Formula  Symmetry  System  Method  Result
PtNi<sub>3</sub>Ge<sub>4</sub>  R3, No. 146  -  MACE-MPA-0 (machine-learned potential)  bulk modulus B<sub>0</sub> 125 GPa
SnGeSi<sub>2</sub>O<sub>8</sub>  P3, No. 143  at 4 GPa  r2SCAN+D3(BJ)  calculated bandgap 3.7 eV
rosiaite-type NiSb2O6  P-31m  -  SevenNet-0 (machine-learned potential)  bulk modulus B<sub>0</sub> 124 GPa
Zn<sub>3</sub>InGaO<sub>6</sub>  R3m, No. 160  at 12 GPa  WC  orientationally averaged effective hole mass (harmonic average) 1.006 m_0